Simulation summary

compound & space group & system & theory & remark & result & experimental value \\
\hline
Pt2PdNiSi4 & Pm, #6 & - & PBE & - & density of states within about 0.2 eV of the Fermi level 0.277 states/eV per atom & - \\
Au & Fm-3m & - & r2SCAN & - & density of states within about 0.2 eV of the Fermi level 0.271 states/eV per atom; mean Fermi velocity 14.21 10⁵ m/s; shear modulus (Hill average) 18.77 GPa; Young's modulus (Hill average) 54.12 GPa; elastic constant C11 169.6 GPa; elastic constant C12 147.2 GPa & shear modulus = 28.2 GPa (polycrystal), Young's modulus = 82.7 GPa (298 K), C11 = 192.9 GPa (single crystal), C12 = 157 GPa (fcc) \\
BiGa & Fm-3m, #225 & - & PBE & - & density of states within about 0.2 eV of the Fermi level 0.605 states/eV per atom; mean Fermi velocity 12.39 10⁵ m/s & - \\
Sr2MgOsO6 & Fm-3m, #225 & strained +4.5% in shear between [110] and [001] & PBE & - & density of states within about 0.2 eV of the Fermi level 0.352 states/eV per atom; spin polarisation near the Fermi level 75.82 %; largest spin moment on one atom 1.262 μB & - \\
β-brass (CuZn) & - & - & PBEsol & - & density of states within about 0.2 eV of the Fermi level 0.254 states/eV per atom; mean Fermi velocity 12.75 10⁵ m/s & - \\
HfNb3 & P4/mmm, #123 & - & TPSS & - & density of states within about 0.2 eV of the Fermi level 1.487 states/eV per atom; mean Fermi velocity 4.154 10⁵ m/s & - \\
TaGeSi & Fdd2, #43 & - & r2SCAN+SOC & - & density of states within about 0.2 eV of the Fermi level 0.251 states/eV per atom & - \\
RuCoNi3Al5 & Amm2 & +3% uniaxial strain along [010], other dimensions held & LDA & - & density of states within about 0.2 eV of the Fermi level 0.570 states/eV per atom; spin polarisation near the Fermi level -2.14 %; largest spin moment on one atom 0.216 μB & - \\
NiAg3 & P4/mmm, #123 & uniaxial strain ∥ [110]: -1% & PBEsol & doubtful & density of states within about 0.2 eV of the Fermi level 0.560 states/eV per atom & - \\
ordered W0.8Mo0.2 & I4/m, #87 & - & PBE & - & density of states within about 0.2 eV of the Fermi level 0.485 states/eV per atom; Drude plasma energy (mean over directions) 7.267 eV; Drude plasma energy (in the basal plane) 7.257 eV; Drude plasma energy (along c) 7.286 eV; resistivity times mean free path, ρλ (mean over directions) 8.282 10⁻¹⁶ Ω m²; resistivity times mean free path, ρλ (in the basal plane) 8.262 10⁻¹⁶ Ω m² & - \\
CsB2C6 & Amm2, #38 & uniaxial strain ∥ [010]: +1.6% & WC & doubtful: the k-mesh, or the interpolation on it, may be too coarse & density of states within about 0.2 eV of the Fermi level 0.233 states/eV per atom & - \\
AlNbC2 & P-6m2, #187 & - & WC & - & density of states within about 0.2 eV of the Fermi level 0.306 states/eV per atom; mean Fermi velocity 4.061 10⁵ m/s & - \\
CuScO2 & P4/mmm & - & PBE+U & - & density of states within about 0.2 eV of the Fermi level 0.294 states/eV per atom; mean Fermi velocity 5.002 10⁵ m/s & - \\
Bi2RuTiO6 & P4/mmm & - & r2SCAN & - & density of states within about 0.2 eV of the Fermi level 0.367 states/eV per atom; spin polarisation near the Fermi level -36.37 %; largest spin moment on one atom 0.503 μB & - \\
Ru2SbS & Pmm2 & - & PBE & - & density of states within about 0.2 eV of the Fermi level 0.531 states/eV per atom; mean Fermi velocity 3.638 10⁵ m/s & - \\
PtPd2NiSi4 & Pm, #6 & (001) in-plane biaxial strain of -1% & r2SCAN & - & density of states within about 0.2 eV of the Fermi level 0.269 states/eV per atom & - \\
Pb2HgSn2Te5 & P4mm, #99 & - & LDA & - & density of states within about 0.2 eV of the Fermi level 0.322 states/eV per atom & - \\
LaZn2 & P6/mmm, #191 & 3 GPa & PW91 & - & density of states within about 0.2 eV of the Fermi level 0.729 states/eV per atom; mean Fermi velocity 4.461 10⁵ m/s & - \\
antiperovskite La3AlC & - & in the La3InC lattice & PBE & - & density of states within about 0.2 eV of the Fermi level 0.782 states/eV per atom & - \\
PbSi3C2Ge2 & P3m1, #156 & - & PBEsol & - & density of states within about 0.2 eV of the Fermi level 0.219 states/eV per atom & - \\
α-NiS & P63/mmc & +2.4% biaxial strain in the (11-20) plane & PBE+D2 & - & density of states within about 0.2 eV of the Fermi level 0.630 states/eV per atom; energy relative to the unstrained cell 6.246 meV/atom; mean in-plane stress, positive in tension 3.365 GPa & - \\
NbTaCSi & Pmm2, #25 & - & PBEsol & - & density of states within about 0.2 eV of the Fermi level 0.573 states/eV per atom; mean Fermi velocity 2.888 10⁵ m/s & - \\
TiSe2 & P42/nmc & at 2 GPa & PBEsol & doubtful & density of states within about 0.2 eV of the Fermi level 0.258 states/eV per atom & - \\
TiNbCo6 & P4/mmm & +2% uniaxial strain along [001] & PBEsol & - & density of states within about 0.2 eV of the Fermi level 1.122 states/eV per atom; energy relative to the unstrained cell 2.917 meV/atom; uniaxial stress, positive in tension 4.436 GPa & - \\